Computed values

PBEsol+SOC predicts that hexagonal YAgSn (#186) (remark: doubtful: it includes the strain energy of another functional's geometry) has a formation energy per atom of -0.68 eV per atom.

PBE predicts that tetragonal GaCu$_{2}$ (#139) (lattice parameters set to ScCu$_{2}$ values) has a density of states N(E) averaged over approximately E$_{F}$ ± 0.2 eV of 0.326 states/eV per atom and a mean magnitude of the group velocity on the Fermi surface of 10.01 10⁵ m/s.

PBEsol gives NiAs-type palladium monoantimonide an elastic constant C$_{44}$ of 45.01 GPa, a Poisson's ratio (Voigt–Reuss–Hill average) of 0.371, a longitudinal sound velocity v$_{l}$ (polycrystalline) of 4.230 km/s, a v$_{t}$ (polycrystal) of 1.916 km/s and a Debye temperature from elastic wave velocities of 236.4 K.

PBEsol predicts that tetragonal MgZnTe$_{2}$ (#115) has a lattice parameter along the a axis of 4.402 Å, a c-axis length of 6.319 Å, a D$_{calc}$ of 4.676 g/cm^3, an average nearest-neighbor distance ⟨d$_{NN}$⟩ of 2.680 Å, a minimum first-shell distance around Te of 2.650 Å and a distance from Te to its farthest first-shell neighbor of 2.772 Å.

PBEsol gives hexagonal ZrN (zirconium(III) nitride) (#194) a bulk resistivity at room temperature of 13.9 micro-ohm cm. In experiments on ZrN (cubic, Fm-3m), the resistivity is 20 μΩ cm (293 K).

r²SCAN+SOC predicts that gallium(III) antimonide-I (at 1 GPa) has a volume per atom of 28.3 Å³ per atom.

PBE+D3 gives B3 beryllium telluride a hole effective mass (harmonic mean over directions) of 0.268 m₀.

PBE0@PBE predicts that rhombohedral K$_{4}$CdAs$_{2}$ (#166) has a computed band-gap energy of 1.86 eV.